DFT results

monoclinic ZrO2 in P21/c, F on O's site next to interstitial F, charge -1, spin 1/2, on the O site with 3 Zr at a mean 2.09 Å, about C1 symmetry, nucleus: Zr with 7 O at 2.05 to 2.21 Å, 4.08 Å from the atom with the most spin; DD-PBE0 on HSE06 geometries (remark: hardly checked against measurements for such a metal; the orbital term is left out, and may be large; the isotropic part lacks core polarization); axial ⁹¹Zr hyperfine coupling b (A∥ = a + 2b) 0.58 MHz
GaN(0001) with 75 % F coverage relative to top-layer Ga, etch step *GaF2 + HF(g) → *GaF2-F + H (on 1 N) (HF splitting its H-F bond), 1.05 nm² cell; r²SCAN+rVV10 (remark: the polar slab has an unscreened field); Bader charge of the reacting N atom at the transition state -1.65 e; Bader charge of the reacting Ga atom at the transition state 1.85 e; Bader charge of the reacting F atom at the transition state -0.70 e; Bader charge of the reacting H atom at the transition state 0.61 e
hydroxyl-terminated hexagonal La2O3(0001) with a surface OH density of 10.0 nm⁻², reaction O-H* + O-AlMe2* → (O)2AlMe* + CH4 (later ligand exchange; following O-H* + AlMe3 → O-AlMe2* + CH4; the grafted Al is bonded to one O and one OH of the surface), 1.20 nm² cell; rev-vdW-DF2//r²SCAN+rVV10 (remark: not checked against measurements); reaction energy (to the separated products, at the best site found) -0.55 eV
amorphous InGaO_x (In/Ga = 1/1), Ga atom (bonded to 5 O; to 4 O without the defect; 2.47 Å from the defect) at interstitial H (charge -1; as a hydroxyl; nearest metals In at 2.4 Å, Ga at 2.4 Å, Ga at 2.5 Å, Ga at 2.8 Å and Ga at 3.1 Å); r2SCAN (remark: not checked against measurements; a learned potential made the glass; it may ionize in a larger cell; metals trap two of the electrons, and in HSE06 such forms are almost never as stable as charge +1; without the cell's charged background, about 0.2 eV higher per unit of positive charge; with the core hole its sign may differ); initial-state Ga 1s binding-energy shift (relative to its element's mean in the defect-free film) -0.09 eV; initial-state Ga 1s binding-energy shift (relative to the same atom without the defect) -0.34 eV